{"formula": "amorphous InGaZnO4 surface model (OH coverage = 6.9 nm⁻²)", "case": "band of the symmetric Si-Cl stretch of Cl bonded to Si (the 2nd highest in wavenumber of 3 such; one mode per cell) at the reacting site after the step O-H* + Si2Cl6 → O-Si(SiCl3)Cl2* + HCl (SiCl3 = trichlorosilyl), in-plane cell area of 1.2 nm²", "xc": "GGA-PBEsol", "remark": "such values missed their lab check in r2SCAN+rVV10; one small patch, and a learned potential made the glass; the product may have lower forms", "harmonic vibrational frequency [1/cm]": 438}
{"formula": "HfO2(-111) (monoclinic, hydroxylated, terminal OH 2.3/nm², bridging OH 2.3/nm²)", "case": "band of the symmetric C-H stretch of CH2 bonded to C and Ga (one mode per cell) at the reacting site after the step O-H* + GaEt3 → O-GaEt2* + C2H6, in-plane cell area of 1.3 nm²", "xc": "GGA-PBEsol", "remark": "such values missed their lab check in r2SCAN+rVV10; the product may have lower forms", "harmonic vibrational frequency [1/cm]": 2942}
{"formula": "amorphous SiO2 surface model (OH coverage = 4.1 nm⁻²)", "case": "band of the scissor of CH2 bonded to C and N (mixed with the antisymmetric deformation of CH3 bonded to C; the higher in wavenumber of 2 such; one mode per cell) at the reacting site before the step O-H* + (O)2Hf(NEtMe)2* → (O)3Hf(NEtMe)* + HNEtMe (earlier: Hf(NEtMe)4 binds at O-H and loses NEtMe as HNEtMe, then the grafted group loses NEtMe as HNEtMe to another O-H), in-plane cell area of 1.5 nm²", "xc": "rev-vdW-DF2", "remark": "such values missed their lab check in r2SCAN+rVV10; one small patch, and a learned potential made the glass", "harmonic vibrational frequency [1/cm]": 1461}
{"formula": "otherwise H-covered Si(110)", "case": "band of the twist of SiH2 bonded to Ge and Si (mixed with the rock of SiH3 bonded to Si; one mode per cell) at the reacting site after the step Si2H6(g) → Si2H5* + H* (at two bonded surface atoms (bare Si and bare Ge)), 1.3 nm² cell", "xc": "r2SCAN+rVV10", "remark": "the product may have lower forms", "harmonic vibrational frequency [1/cm]": 702, "vibrational wavenumber in the harmonic approximation with hydrogen exchanged for deuterium [1/cm]": 509}